{"formula": "YTiPt6", "sg": "P4/mmm, no. 123", "case": "applied [110]–[001] shear of +1.12%", "xc": "LDA", "density of states within about 0.2 eV of the Fermi energy [states/eV per atom]": 0.492}
{"formula": "TiS", "sg": "P-6m2", "case": "at 4 GPa", "xc": "GFN1-xTB (tight binding)", "calculated bandgap [eV]": 0.00}
{"formula": "Nb3S2Te4", "sg": "P3m1, no. 156", "xc": "LDA", "density of states within about 0.2 eV of the Fermi energy [states/eV per atom]": 1.151}
{"formula": "Rb2UBr6", "sg": "Fm-3m", "xc": "rVV10+U", "max. atomic spin moment m_s [Bohr magnetons]": 2.007}
{"formula": "Mn4GeC2As", "sg": "P-6m2, no. 187", "xc": "HSEsol", "density of states within about 0.2 eV of the Fermi energy [states/eV per atom]": 0.354, "spin polarization near the Fermi level [%]": 13.73, "max. atomic spin moment m_s [Bohr magnetons]": 3.291}
{"formula": "Sc3Pt4Zn2", "sg": "C2/m, no. 12", "xc": "r2SCAN", "bulk modulus [GPa]": 127}
{"formula": "LiAgSi2", "sg": "P-6m2", "xc": "r2SCAN", "density of states within about 0.2 eV of the Fermi energy [states/eV per atom]": 0.128, "elastic stiffness constant C11 [GPa]": 11.18, "elastic stiffness constant C12 [GPa]": 7.72, "elastic stiffness constant C13 [GPa]": 0.19, "elastic stiffness constant C33 [GPa]": 198.1, "elastic stiffness constant C44 [GPa]": -2.11}
{"formula": "K2Na2CuPdS4", "sg": "Cm, no. 8", "xc": "PBEsol", "formation enthalpy [eV/atom]": -0.81}